* TiGa4O8 in C2/m, #12, 6 GPa: GGA-PBEsol harmonic mean of the directional hole effective masses 3.066 mₑ
* LaNa2BiS4 in P-1, -3% uniaxial strain along [001], other dimensions held: GGA-PBEsol harmonic mean of the directional hole effective masses 1.002 mₑ, strain energy per atom 6.082 meV/atom, applied uniaxial stress (σ > 0 for tension) -2.708 GPa